Computed values

compound; space group; system; theory; remark; result
GeSc4Te7; P-3m1, #164; -; vdW-DF-cx; -; computed smallest direct gap 1.008 eV
PdCuNaH4; I-4m2, #119; -; PET-OMAD-S (machine-learned potential); without LO-TO splitting; highest zone-center phonon 1771 cm⁻¹
Au5Ag3; I4/mmm, #139; (110)-plane biaxial strain: +2%, cell clamped out of plane; PBE; -; "energy relative to the unstrained cell 12.40 meV/atom; mean in-plane stress, positive in tension 5.157 GPa"
FeBi2ScO6; R3, #146; -; r²SCAN; -; computed band gap 1.8 eV
SnMoS4; P2/m; -; LDA; -; lowest optical phonon at the zone centre (negative if imaginary) -52.47 cm⁻¹
SnTe2; P-3m1, #164; -; vdW-DF-cx; -; volume 32 Å³ per atom
SnTlKF6; P3m1, #156; -; SevenNet-0 (machine-learned potential); -; bulk modulus 24 GPa
TiRuBa2O6; P4/mmm, #123; -; PBEsol; -; "density of states within about 0.2 eV of the Fermi level 0.385 states/eV per atom; shear modulus (Hill average) 102.5 GPa; Young's modulus (Hill average) 259.9 GPa; elastic constant C11 303.1 GPa; elastic constant C12 150.5 GPa; elastic constant C13 109.4 GPa"
Zn3Se2Te; Imm2, #44; -; Stillinger-Weber (force field); -; lowest optical phonon at the zone centre (negative if imaginary) 89.89 cm⁻¹
TiWV2O8; Pm, #6; -; PBEsol; -; magnetic moment 0.3 μB per atom
MgZnSn2Sb4; I-4; -; MACE-MPA-0 (machine-learned potential); -; elastic constant C44 16.97 GPa
ordered InP0.5As0.5; R-3m, #166; -; PW91; -; "density of states within about 0.2 eV of the Fermi level 0.578 states/eV per atom; mean Fermi velocity 6.608 10⁵ m/s"